Simulation summary

- a-MgAlTaSiOx (Mg:Al:Ta:Si = 50:28:13:9): a learned potential density ρ 3.911 g cm⁻³, total atomic number density 83.34 atoms/nm³, average cation coordination number 4.787
- amorphous B56Si23Ca21 oxide: r²SCAN+rVV10 (remark: a learned potential made the glass) density ρ 2.369 g cm⁻³, Young modulus 54.5 GPa, average cation coordination number 4.05, average bond distance 1.784 angstrom, energy of formation ΔEf -2.82 eV per atom
- amorphous La64Al24Hf6Zr6 oxide: r²SCAN+rVV10 (remark: a learned potential made the glass) density ρ 5.853 g cm⁻³, Young modulus 92.3 GPa, average cation coordination number 6.06, average bond distance 2.320 angstrom, energy of formation ΔEf -3.62 eV per atom
- Co–Ta–Fe–B metallic glass (43 at.% Co, 19 at.% Ta, 17 at.% Fe and 21 at.% B): DFT-r2SCAN (remark: a learned potential made the glass) density ρ 10.65 g cm⁻³, average atomic coordination 12.0, average bond distance 2.511 angstrom, energy of formation ΔEf -0.0574 eV per atom